DFT results

formula & space group & method & G [GPa] & elastic modulus (E) [GPa] & Poisson's ratio (μ) & mass density [g/cm3] & B [GPa] & A^U \\
\hline
Sr$_{3}$B$_{2}$S$_{6}$ & No. 15 & r2SCAN & 22.3 & 56.2 & 0.26 & 3.07 & 39.1 & 0.34 \\
CuSb(PO4)2 & P21/m & r2SCAN & 32.7 & 77.1 & 0.18 & 4.22 & 35.8 & 1.2 \\